{"formula": "tetragonal AgCu2PSe4", "sg": "I-42m, no. 121", "case": "point defect Ni_Cu, growth conditions most conducive to defect formation", "xc": "r²SCAN with HSE06 band edges", "defect formation energy of the +1 charge state for E_F at the valence band edge [eV]": 0.41, "defect formation energy of the 0 charge state for E_F at the valence band edge [eV]": 0.91, "defect formation energy of the -1 charge state for E_F at the valence band edge [eV]": 2.06}